Computed values

4H-SiC, Ti-O pair (Ti_Si–Oᵢ), 4H host, complex of charge 0 spanning the C site (4 Si atoms 1.88–1.90 Å away) and the Si site (4 C atoms 1.88–1.89 Å away)
functional: DFT (r2SCAN)
remark: such values missed their lab check
initial-state chemical shift of the carbon 1s binding energy for one atom 1.5 Å from the centre of the defect, referenced to the perfect lattice: 0.63 eV
initial-state C 1s core-level binding-energy shift relative to the perfect crystal, averaged over 2 atoms 2.3 Å from the defect center: -0.39 eV
initial-state chemical shift of the silicon 2p binding energy for one atom 2.5 Å from the centre of the defect, referenced to the perfect lattice: 0.30 eV
initial-state chemical shift of the carbon 1s binding energy for one atom 2.7 Å from the centre of the defect, referenced to the perfect lattice: -0.19 eV
initial-state chemical shift of the carbon 1s binding energy for one atom 2.8 Å from the centre of the defect, referenced to the perfect lattice: -0.53 eV
initial-state Si 2p core-level binding-energy shift relative to the perfect crystal, averaged over 2 atoms 2.8 Å from the defect center: -0.29 eV